First-principles data

NaGaGeO4 [I-4] by revTPSS -> CBM effective mass 0.41 m₀
MnNiCu [I4mm, No. 107] by HSE06 -> formation energy from the elements -0.13 eV atom⁻¹
PtPdAg4 [Pmmm, No. 47] by LDA -> density of states within about 0.2 eV of the Fermi energy 0.300 states/eV per atom
Na5H4Cl [Immm, No. 71] by PBEsol -> ΘD (elastic) 427.3 K